DFT results

r2SCAN meta-GGA predicts that a neutral missing As atom (site 1 of 3) in Sr2MgCu3As4 (P-4m2) (40-atom cell, from the pure elements) has a formation energy of 0.69 eV. HSE06 hybrid DFT predicts that Np2SO (P4/mmm) has a magnetic moment of 2.10 μB/atom. DFT (PBEsol) predicts that neutral antisite Nb on the Pt sublattice (site 4 of 4) in Zr2NbPt9 (P4/mmm) (24-atom cell, from the pure elements) has a formation energy of 0.26 eV. SCAN+rVV10 predicts that TaSiGe (Fmm2) has a density of states within about 0.4 eV of the Fermi level of 0.269 states/eV per atom. r2SCAN meta-GGA predicts that CmCl3 (P63/m) has a volume of 25.2 Å³/atom. r2SCAN meta-GGA predicts that Sb substituting for Se (site 2 of 2) in a sheet of Mo2SSe2Te (1 in 12) has a substitution energy of 2.05 eV. PET-OMat-S+D3(BJ) (machine-learned potential) gives Ba2PbBr3I3 (P-62m) (remark: doubtful: the cell and its end members may not have kept one structure) an energy of mixing from BaBrI and PbBrI in the P-62m structure of 9.360 meV/atom. DFT (PBEsol) gives a neutral native Bi interstitial in Pd3Bi2S2 (I213) (28-atom cell, from the pure elements) a formation energy of 2.78 eV. HISS predicts that Cr2Ti3NbN6 (P3m1) has a largest spin moment on one atom of 2.608 μB. MACE-MPA-0 (machine-learned potential) predicts that the (110) surface of LaY3Ag2 (P4/mmm) (5.1 Å film) has a surface energy of 0.79 J/m2. r2SCAN+D3(BJ) gives a nanosheet of Mo4S5Se2Te (Pm) (3 layers) (remark: doubtful) an electron affinity of 3.87 eV. DFT (PBEsol) predicts that Sc3Ga (311) (Pm-3m) (7.8 Å film) has a surface energy of 1.48 J/m2. r2SCAN meta-GGA gives ZrIr4Sn6 (001) (I-42m) (14.4 Å film) a density of states within about 0.2 eV of the Fermi level of 0.462 states/eV per atom. MS-PBEl gives a neutral Ir vacancy in IrGaO4 (I41md) (24-atom cell, from the pure elements) (remark: doubtful: it includes the strain energy of another functional's geometry) a formation energy of 7.18 eV. r2SCAN meta-GGA gives Sb substituting for Se (next to 2 Mg and 2 Zn) in Mg3Zn3S4Se2 (Cm) (1 in 6) a net spin moment of the cell of 1 μB and a largest spin moment on one atom of 0.307 μB. r2SCAN meta-GGA gives Au4AgCu2 (Pbam) a lattice constant a of 5.351 Å, a lattice constant b of 10.29 Å and a lattice constant c of 4.223 Å.